harmonic transition-state theory on r2SCAN+rVV10//rev-vdW-DF2 gives the reaction Ru(C2H5)Cp(CO)* → Ru(C2H5)(CO)* + (Cp)* on Ru(0001) (remark: the same calculation in rev-vdW-DF2 missed its lab check on barriers; DFT didn't follow the whole path) a log10 of the forward rate constant in s⁻¹ (200 °C) of 7.2, a log10 of the forward rate constant in s⁻¹ (300 °C) of 8.3, a log10 of the forward rate constant in s⁻¹ (400 °C) of 9.1 and a log10 of the backward rate constant in s⁻¹ (300 °C, per site at unit coverages) of 0.2.

harmonic transition-state theory on rev-vdW-DF2 predicts that the bond scission of adsorbed NBN that gives BN* and N* on molybdenum (110) (remark: this method missed its lab check on barriers) has a log10 of the forward rate constant in s⁻¹ (200 °C) of 2.9, a log10 of the forward rate constant in s⁻¹ (300 °C) of 4.8, a log10 of the forward rate constant in s⁻¹ (400 °C) of 6.0 and a log10 of the backward rate constant in s⁻¹ (300 °C, per site at unit coverages) of 2.6.